transition-state theory on optB88-vdW//r²SCAN+rVV10 gives the reaction Ru(tmm)(CO)3 → Ru(tmm)(CO)2* + CO* (Ru(tmm)(CO)3 = tricarbonyl(trimethylenemethane)ruthenium) at a full inhibitor layer of (dimethylamino)trimethylsilane (bound by SiMe3(NMe2) → SiC5H14N* + ½ H2; 2.0 per nm²) on clean Cu(100) (supercell area 1.01 nm², p_gas = 10 Pa) (remark: not checked against measurements; with estimated vibrations) an Arrhenius activation energy of the reaction from the adsorbed state at 250 °C of 1.72 eV, a log10[k(250 °C)/s⁻¹] for the adsorbed precursor state reacting of -3.8, a log10(k_rev/s⁻¹) at 250 °C of 7.4 and a log10(forward TOF / s⁻¹) at 250 °C, without the back reaction of -11.1.
transition-state theory on rev-vdW-DF2//r²SCAN+rVV10 gives the reaction Mo(NtBu)2(NMe2)* + H2 → MoH(NtBu)2* + HNMe2 on β-Si3N4(0001) with 6.0 OH and 6.0 NH per nm², carrying the product of O-H* + Mo(NtBu)2(NMe2)2 → O-Mo(NtBu)2(NMe2)* + HNMe2 (1.50 nm² cell, gas at 10 Pa) (remark: not checked against measurements; the adsorbed and transition states count from slightly different forms of the surface; the precursor's own reaction is doubtful; the reference surface relaxed to a lower form; the slab has a lower form) an Arrhenius activation energy of the reaction from the adsorbed state at 250 °C of 1.50 eV and a log10[k(250 °C)/s⁻¹] for the adsorbed precursor state reacting of -4.0.
transition-state theory on optB88-vdW//r²SCAN+rVV10 predicts that the reaction [C6H6N]* + AlHMe2 → Me* + [C6H6N]AlHMe* (AlHMe2 = hydridodimethylaluminium) at a full inhibitor layer of aniline (bound by aniline → C6H6N* + ½ H2; 4.5 per nm²), less one molecule per cell, on clean (100) surface of TiN (supercell area 1.78 nm², p_gas = 10 Pa) (remark: not checked against measurements; a lower path may exist; from a constrained structure, not a true saddle; its electronic state is in doubt; the top may be a constrained point on the way into the layer; the top of the way in, as none of the reaction's own was located; with estimated vibrations) has an Arrhenius activation energy of the reaction from the adsorbed state at 250 °C of 1.65 eV, a log10[k(250 °C)/s⁻¹] for the adsorbed precursor state reacting of 0.2 and a log10(forward TOF / s⁻¹) at 250 °C, without the back reaction of 0.2.
transition-state theory on ωB97M-V//r²SCAN+rVV10 predicts that the reaction O-H* + Y(MeCp)3 → O-Y(MeCp)2* + MeCpH (Y(MeCp)3 = tris(methylcyclopentadienyl)yttrium) at a full inhibitor layer of butanethiol (bound by BuSH + OH* → C4H9S* + H2O; 3.3 per nm²), less one molecule per cell, on a-HfO2 (6.7 OH/nm²) (supercell area 1.19 nm², p_gas = 10 Pa) (remark: not checked against measurements; an unconfirmed saddle; one patch of a glass that a learned potential made; with estimated vibrations) has an Arrhenius activation energy of the reaction from the adsorbed state at 250 °C of 0.98 eV, a log10[k(250 °C)/s⁻¹] for the adsorbed precursor state reacting of 3.6, a log10(k_rev/s⁻¹) at 250 °C of 6.3 and a lg of the reactive collision probability at the surface at 250 °C of -0.6.